Calculated properties

Formula & System & Method & Remark & abs(E$_{vac}$(top face) − E$_{vac}$(bottom face)) [eV] \\
\hline
P-3m1 hexagonal La$_2$O$_3$ (0001) film, free-standing, 4 cation layers & Miller indices referred to a 3.9 × 3.9 × 6.1 Å cell, 2×2 surface cell, 1 H$_2$O adsorbed per 53 Å² cell on each surface & r2SCAN on r2SCAN+rVV10 geometries & not checked against measurements; it may have no barrier to the lower form; sensitive to the arrangement of H; only metastable & 0.00 \\
substrate-free film of 10 cation planes cut parallel to (110) from a halite-type AlN crystal (Fm-3m) & 2×2 surface unit cell, area 46 Å², H$_2$O adsorbed on both sides, 2 on each & r2SCAN on r2SCAN+rVV10 geometries & not checked against measurements; sensitive to the arrangement of H & 0.01 \\
unsupported (001) slab of rutile SnO$_2$ (space group P42/mnm) containing 10 cation layers & HF adsorbed on both faces, 1 per 23 Å² on each & PBEsol on r2SCAN+rVV10 geometries & not checked against measurements; sensitive to the arrangement of H & 0.06 \\
a free-standing (112) film of 8 cation layers cut from tetragonal (P42/nmc) Hf0.5Zr0.5O2 & indexed on a 3.6 × 3.6 × 5.2 Å cell, Hf and Zr in alternate planes, with 3 HCl taken up on each face per 37 Å² cell & PBEsol on r2SCAN+rVV10 geometries & not checked against measurements; it may have no barrier to the lower form; sensitive to the arrangement of H; only metastable & 0.15 \\